First-principles data

When an atomically thin sheet of GaInSeS is calculated with PBEsol+D3 (remark: doubtful), the ionisation energy is 6.25 eV.

When Al₂PAs(112̄0) surface in P3m1 (7.9 Å film) is calculated with HSE06, the ionisation energy is 6.13 eV.

We ran PBE0@PBE on ZnMgO₂(112̄0) surface in P3m1 (4.9 Å film) and found that its ionisation energy is 7.55 eV.

When an atomically thin sheet of β-GaTe (4 layers) is calculated with r²SCAN+D3(BJ), the ionisation energy is 4.81 eV. Experiment gives GaTe (C2/m) an ionisation energy of 4.95 eV.